DFT results

Q: What does r2SCAN+rVV10 give for ScV2N2Br (space group P-6m2)?
A: The formation energy from the elements is -1.14 eV atom⁻¹.

Q: What does LDA give for HfZrNb₂O₈ (space group Pmm2, no. 25) (remark: doubtful: it includes the strain energy of another functional's geometry)?
A: The formation energy from the elements is -3.39 eV atom⁻¹.

Q: What does GGA-PBE give for TiVO₄ (space group Cmmm, no. 65) (remark: doubtful: it includes the strain energy of another functional's geometry)?
A: The formation energy from the elements is -2.74 eV atom⁻¹.

Q: What does SevenNet-0 (machine-learned potential) give for Cd₄Pd₃AuPb₄ (space group C222, no. 21)?
A: The formation energy from the elements is -0.21 eV atom⁻¹.

Task: estimate the GGA-PBEsol result for Ni2MnSi (space group Fm-3m).
Answer: formation energy from the elements -0.40 eV atom⁻¹

Task: estimate the LDA result for Tl₂NiPbTe₄ (space group I4̄2m, no. 121) (remark: doubtful: it includes the strain energy of another functional's geometry).
Answer: formation energy from the elements -0.04 eV atom⁻¹

Task: estimate the GGA-PBE result for Ca₂AgSn (space group Amm2, no. 38).
Answer: formation energy from the elements -0.45 eV atom⁻¹

Task: estimate the LDA result for Nb4AlN5 (space group R-3m).
Answer: formation energy from the elements -1.42 eV atom⁻¹

Q: What does MACE-MPA-0 (machine-learned potential) give for LaBi₃O₈ (space group Cm, no. 8)?
A: The formation energy from the elements is -1.62 eV atom⁻¹.

Q: What does PET-OMAD-S (machine-learned potential) give for Ga₂ScInN₄ (space group R3m, no. 160)?
A: The formation energy from the elements is -0.52 eV atom⁻¹.

Task: estimate the LDA result for Ti3Mo3C5 (space group Cm).
Answer: formation energy from the elements -0.62 eV atom⁻¹

Q: What does r²SCAN give for La₂NiLiSb₄ (space group P4̄m2, no. 115)?
A: The formation energy from the elements is -0.94 eV atom⁻¹.